Computed values

Cu2Al2Se3S (space group C2) was studied in r²SCAN, where its elastic constant C11 equals 120 GPa, its elastic constant C12 equals 62.3 GPa, its elastic constant C13 equals 47.1 GPa, its elastic constant C22 equals 102 GPa, its elastic constant C23 equals 60.9 GPa and its elastic constant C33 equals 120 GPa. the calcium aluminum chromium oxide Ca2AlCrO5 (space group #46) was studied in r2SCAN+U and HSE06, where its elastic constant C44 equals 90.2 GPa, its elastic constant C55 equals 72.0 GPa and its elastic constant C66 equals 86.5 GPa. Na2UTeO7 (space group #40) was studied in r²SCAN, where its elastic constant C11 equals 190 GPa, its elastic constant C12 equals 69.2 GPa, its elastic constant C13 equals 45.3 GPa, its elastic constant C22 equals 169 GPa, its elastic constant C23 equals 61.2 GPa and its elastic constant C33 equals 98.8 GPa. Within r²SCAN, Li(H2SeO3)(HSeO3) (space group #7) is found to have an elastic constant C11 of 64.1 GPa, an elastic constant C12 of 12.1 GPa, an elastic constant C13 of 12.0 GPa, an elastic constant C22 of 44.7 GPa, an elastic constant C23 of 23.5 GPa and an elastic constant C33 of 65.9 GPa. Ag2Ga2SeS3 (space group #5) was studied in r²SCAN, where its elastic constant C44 equals 25.0 GPa, its elastic constant C55 equals 16.2 GPa, its elastic constant C66 equals 25.7 GPa, its elastic constant C15 equals -9.2 GPa, its elastic constant C25 equals -0.5 GPa and its elastic constant C35 equals 2.3 GPa. Within r²SCAN, SrBiO2(NO3) (space group #8) is found to have an elastic constant C44 of 19.6 GPa, an elastic constant C55 of 17.1 GPa, an elastic constant C66 of 19.4 GPa, an elastic constant C15 of 3.5 GPa, an elastic constant C25 of -0.1 GPa and an elastic constant C35 of -1.6 GPa. Ba2TeSe5 (space group Cm) was studied in r2SCAN+rVV10 and r2SCAN, where its elastic constant C11 equals 51.6 GPa, its elastic constant C12 equals 22.8 GPa, its elastic constant C13 equals 22.4 GPa, its elastic constant C22 equals 74.0 GPa, its elastic constant C23 equals 21.2 GPa and its elastic constant C33 equals 48.4 GPa. Within r2SCAN+rVV10 and r2SCAN, La3Au3Sb4 (space group I-43d) is found to have an elastic constant C11 of 136 GPa, an elastic constant C12 of 55.0 GPa and an elastic constant C44 of 44.1 GPa.